{"formula": "CuPt", "sg": "P3m1, No. 156", "xc": "GGA-PBE", "density of states within about 0.4 eV of the Fermi level [states/eV per atom]": 0.571}
{"formula": "ordered KBr₀.₅Cl₀.₅", "sg": "P4/mmm, No. 123", "case": "Cl_Br⁰ center, 32-atom supercell, elemental reference states", "xc": "r²SCAN", "remark": "doubtful: it includes the strain energy of another functional's geometry", "defect formation energy [eV]": -0.4}
{"formula": "AlGaN2", "sg": "Cm", "xc": "GGA-PBE", "calculated band gap [eV]": 2.8}
{"formula": "Sn₂CuAu", "sg": "P3m1, No. 156", "xc": "PET-OMat-S (machine-learned potential)", "shear modulus (Hill average) [GPa]": 23.92, "Young's modulus (Hill average) [GPa]": 64.55, "elastic constant C11 [GPa]": 93.56, "elastic constant C12 [GPa]": 60.10, "elastic constant C13 [GPa]": 52.72, "elastic constant C33 [GPa]": 128.0}
{"formula": "ordered Hf₀.₅Zr₀.₅O₂(010) slab", "sg": "Pmmn, No. 59", "case": "7.2 Å thick", "xc": "GGA-PBE", "ionization energy [eV]": 5.9}
{"formula": "HfWCN", "sg": "P3m1", "case": "neutral H interstitial, 36-atom cell", "xc": "GGA-PBE", "density of states within about 0.4 eV of the Fermi level [states/eV per atom]": 0.340}
{"formula": "NiPtV(110) slab", "sg": "Pmmm, No. 47", "case": "6.4 Å thick", "xc": "GGA-PBEsol", "mean distance to the nearest neighbour [Å]": 2.494, "distance between the film's outermost nuclei [Å]": 4.238, "shortest distance between two atoms [Å]": 2.398}
{"formula": "Ge₂As₂Te₅", "sg": "P3̄m1, No. 164", "case": "V_Te⁰ center (next to 3 As), 36-atom simulation cell", "xc": "PBE0", "largest spin moment on one atom [μB]": 0.230}
{"formula": "Hf3SnO8", "sg": "I-42m", "xc": "GGA-PBE", "remark": "doubtful: the cell and its end members may not have kept one structure", "energy of mixing from HfO2 and SnO2 in the P42/nmc structure [meV/atom]": -12.28}
{"formula": "Pt₄NiLa", "sg": "Cmmm, No. 65", "xc": "GGA-PBEsol", "density of states within about 0.4 eV of the Fermi level [states/eV per atom]": 0.817, "highest zone-centre vibration of the computed cell [cm⁻¹]": 270.2, "energy of mixing from LaNi5 and LaPt5 in the P6/mmm structure [meV/atom]": -40.49}
{"formula": "zinc-blende CdO(110) slab", "case": "9.0 Å thick", "xc": "DFT-LDA", "electron affinity [eV]": 5.6}
{"formula": "ordered Ta₀.₆Nb₀.₄N", "sg": "Amm2, No. 38", "xc": "optB86b-vdW", "density of states within about 0.4 eV of the Fermi level [states/eV per atom]": 0.102}